Sr14C38P7 (space group P-3)
functional: r²SCAN+rVV10
ΔH_f: -0.43 eV/atom

sodium aurate (NaAuO2) (space group Cmcm)
functional: DFT-r2SCAN
CBM effective mass: 0.82 m_0

BaPd2P4 (space group I4/mmm)
functional: r²SCAN+rVV10, from the optical spectrum
ħω_p (Drude): 3.01 eV

Be3Zr3Si2B (space group P-62m)
functional: DFT-r2SCAN
r2SCAN electron-phonon resistivity at 300 K in the lowest-resistivity direction: 11.32 uOhm cm
maximum-to-minimum directional resistivity ratio from the r²SCAN functional: 1.69
electrical resistivity due to phonon scattering at 77 K, calculated with Ziman's formula and the r2SCAN functional: 1.12 uOhm cm
temperature coefficient of the phonon-limited resistivity at 300 K: 0.435 % per K
electron transport lifetime τ_tr at 300 K (Drude model, r2SCAN): 21.8 fs
Drude plasma frequency calculated with r2SCAN: 4.14 eV

Hg2Ag3Y3 (space group P-62m)
functional: DFT (LDA)
mean atomic volume: 22.1 Å3/atom

EuAl2O7B2 (space group R32)
functional: DFT-r2SCAN
remark: the magnetic order is undecided
maximum atomic magnetic moment μ_max: 6.79 μB
magnetization: 0.49 T
energy of the lowest non-ferromagnetic order relative to the ferromagnetic state: 0.0 meV per magnetic atom

Na2BaFeH6 (space group F-43m)
functional: DFT-r2SCAN
mean atomic volume: 11.4 Å3/atom

famatinite Cu3SbS4 (space group I-42m)
functional: DFT-r2SCAN
net magnetic moment μ: 0.00 μB per atom

Na2BeH4 (space group P21/m)
functional: the Bethe-Salpeter equation (on r²SCAN's bands)
total oscillator strength f_tot of the first bright exciton: 0.55 per nm³
exciton singlet–triplet splitting: 369.4 meV
oscillator strength f of the lowest-energy bright exciton, maximized over light polarization: 1.6 per nm³
S_1 exciton binding energy (BSE): 1.295 eV
splitting between the lowest singlet and the lowest bright exciton: 0.000 meV
offset above S_1 of the lowest singlet exciton that is not optically dark: 0.000 meV

Pb2La6HO (space group Fm-3m)
functional: DFT-PBEsol
ΔH_f: -0.98 eV/atom

C3N4 (space group P-6m2)
functional: r²SCAN+rVV10 with independent particles and HSE06's gap, where absorption reaches 1 per μm
remark: 1.48 eV above the gap
optical absorption edge taken at α = 1 μm⁻¹: 3.98 eV

AlSr2SbO6 (space group I4/m)
functional: DFT-HSE06
calculated smallest direct gap: 4.28 eV
ρ: 5.97 g cm⁻³

Ba2LuTaO6 (space group Fm-3m)
functional: DFT-r2SCAN
CBM effective mass: 0.66 m_0

Na4SrAs2 (space group R-3m)
functional: DFT-HSE06
calculated smallest direct gap: 1.16 eV

yttrium trichloride (YCl3) (space group C2/m)
functional: DFT-HSE06
calculated smallest direct gap: 6.13 eV

KClF2 (space group R-3m)
functional: DFT-HSE06
calculated smallest direct gap: 5.38 eV
ρ: 1.98 g cm⁻³